a Si dangling bond (backed by two N and one O) near the interface of SiO2 on Si3N4, 0.7 Å into the amorphous Si3N4 from interface 2, total charge 0, reaction: Si-H → bare Si + H on a nearby anion
functional: RPBE
remark: one path at one site in one model; not checked against measurements
reaction energy: 0.37 eV

clean (110) facet of W, reaction Mo(CO)6 → Mo(CO)5* + CO* at a full inhibitor layer of 1-hexyne (bound by BuCCH → C6H9* + ½ H2; 5.4 per nm²), less one molecule per cell,, slab cell with a surface area of 1.48 nm²
functional: rev-vdW-DF2//r2SCAN+rVV10
remark: not checked against measurements; a structure isn't fully relaxed; other bonds change too; the top may be a constrained point on the way into the layer; the true top may be higher
transition-state energy referenced to the reactants at infinite separation: 1.74 eV
ΔETS, inhibited minus uninhibited surface, each at its best site: 6.58 eV

amorphous In-Ga-Zn-O (In:Ga:Zn = 1:3:2), O atom (bonded to 1 Ga and 3 Zn; 3.21 Å from the defect) at an O vacancy holding one H (charge +1; as H on metal; the missing O was bonded to 1 In, 1 Ga and 1 Zn; nearest metals Zn at 1.7 Å, Ga at 2.0 Å, In at 2.6 Å, Ga at 3.1 Å and Ga at 3.2 Å)
functional: r²SCAN
remark: not checked against measurements; a learned potential made the glass; without the cell's charged background, about 0.2 eV higher per unit of positive charge; with the core hole its sign may differ
O 1s XPS binding energy shift (initial-state approximation) referenced to the mean of all O sites in the defect-free film: 0.03 eV
initial-state chemical shift of the O 1s XPS binding energy from the same atom's defect-free value: -0.10 eV

InGaZnO4 with an amorphous structure, O atom (bonded to 1 In, 1 Ga and 2 Zn; 3.93 Å from the defect) at an O vacancy holding one H (charge -1; as H on metal; the missing O was bonded to 3 In and 1 Zn; nearest metals In at 2.1 Å, Zn at 2.3 Å, In at 2.5 Å, In at 2.8 Å and Ga at 3.0 Å)
functional: HSE06 on r2SCAN geometries
remark: such values missed their lab check; a learned potential made the glass; it may ionize in a larger cell; metals trap two of the electrons, and in HSE06 such forms are almost never as stable as charge +1; includes a lasting rearrangement of the glass
oxygen-17 quadrupolar coupling C_Q: -2.38 MHz

Ru_Zr in a-Zr41Si11N48, sample mean, one value per site
functional: RPBE on r2SCAN geometries
remark: not checked against measurements; a learned potential made the glass; some hops don't start from their lowest state; some hops end in hardly any well; some hops differ from the host atom's; sites were chosen for an easy hop of the host's atom
excess activation energy of vacancy-mediated hopping over Zr's own (hop barrier difference less vacancy binding): -0.60 eV

bare wurtzite ZnO(10-10), surface O atom (bonded to 3 Zn; level with the surface's top heavy atom; one of 8 alike)
functional: r2SCAN+rVV10
shortest O-Zn bond distance: 1.84 Å
longest O–Zn bond: 1.91 Å

4H-SiC in P63mc, V_C-Al_Si complex, 4H polytype, charge 0, spin 1/2, on the hexagonal site of C and the quasi-cubic site of Si, about Cs symmetry, nucleus: C with 4 Si at 1.87 to 1.89 Å, 1.87 Å from the atom with the most spin
functional: HSE
isotropic ¹³C hyperfine coupling constant: 19.1 MHz
b(¹³C) (where A∥ = a + 2b): 4.89 MHz
site spin magnetisation (Voronoi-cell integration): 0.051 electrons
s-orbital spin population in the atom's PAW sphere: 0.003 electrons
local p-channel spin population (PAW-sphere projection): 0.022 electrons

polar orthorhombic (Pca21) ZrO2 with Ce on 6.25% of the cation sites, (111) film at -2% biaxial strain, one quasi-random Zr30Ce2O64 cell
functional: HSE06 on r2SCAN+rVV10 geometries
remark: not checked against measurements
calculated band gap (counting any defect levels): 4.1 eV

tetragonal Hf0.5Zr0.5O2 (P42/nmc), epitaxially strained to the (101) plane of the polar phase at +2% biaxial strain, in its own lowest-energy orientation, single Hf16Zr16O64 SQS
functional: LDA
remark: the same calculation in r2SCAN+rVV10 missed its lab check; the tetragonal cell is distorted, and is tetragonal only on average
mean static dielectric constant at fixed strain: 34.3
static κ normal to the film at fixed strain, fourfold axis about 45° off the film normal: 28.6
lowest principal static dielectric constant at constant strain: 19.8
intermediate principal static κ at fixed strain: 39.1
highest principal static relative permittivity at constant strain: 44.0

a-Si3N4 with an areal density of 4.3 per nm² for NH2 and 4.3 per nm² for NH, trihydrido(trimethylamine)aluminium adsorbed, 1.16 nm² supercell, gas pressure 10 Pa
functional: transition-state theory on optB88-vdW//r2SCAN+rVV10
remark: not checked against measurements; one patch of a glass that a learned potential made; the slab has a lower form
log10 θeq of the intact molecule at 250 °C, neglecting reactions: -3.2

SnF4(001) slab, reaction Sn(hfac)4* → Sn vacancy + Sn(hfac)4(g) at a top Sn atom (originally bonded to 6 F), A = 1.65 nm² per surface cell
functional: ωB97M-V//r2SCAN+rVV10
remark: not checked against measurements; a state may be metastable
ΔE_des of the etch product: 1.44 eV

amorphous In-Ga-Zn-O (In:Ga:Zn = 3:1:1), In atom (neighbours O at 2.07, 2.08, 2.12, 2.13 and 2.27 Å; nearest metal In at 3.21 Å), defect-free quenched configuration #2
functional: r2SCAN ΔSCF
remark: not checked against measurements; a learned potential made the glass
In 3d chemical shift in binding energy, referenced to the average of all In sites in the defect-free film: -0.15 eV

MgO in Fm-3m, pure shear stress on the (111) plane in the [11-2] direction
functional: RPBE
remark: not checked against measurements; in r2SCAN an instability sets in before the peak
γ_eng at τ_peak: 38.5 %

bare Cu(111), RuO4 adsorbed on a full inhibitor layer of ethanol (bound by EtOH → C2H5O* + ½ H2; 4.7 per nm²), less one molecule per cell,, 1.48 nm² cell, gas at 10 Pa
functional: transition-state theory on r2SCAN+rVV10
remark: not checked against measurements; the inhibitors move aside, over an unknown barrier; with estimated vibrations
log10 θeq of the intact molecule at 250 °C, neglecting reactions: 0.0

Ga2O3 with an amorphous structure, Ga atom (neighbours O at 1.83, 1.83, 1.88 and 1.90 Å; nearest metal Ga at 2.99 Å; 2.45 Å from the defect) at interstitial H (charge 0; as unbonded H; nearest metals Ga at 2.4 Å, Ga at 2.4 Å, Ga at 2.5 Å, Ga at 2.7 Å and Ga at 3.0 Å)
functional: HSE06 on r2SCAN geometries
remark: a learned potential made the glass; this form is never the stable one in HSE06
s-orbital spin population in the atom's PAW sphere: -0.003 electrons
l = 1 projected spin population in the atom's PAW augmentation sphere: -0.004 electrons
d-orbital spin population in the atom's PAW sphere: 0.001 electrons

an O vacancy in amorphous Ga-Zn oxide (Ga:Zn = 2:1), 168-atom sample no. 1, Fermi level at the conduction band minimum, against ½O2
functional: HSE
remark: a learned potential made the glass; not checked against measurements
ΔEf of the most stable configuration among the sites, q = +2: 3.16 eV
ΔEf of the most stable configuration among the sites, q = 0: 2.76 eV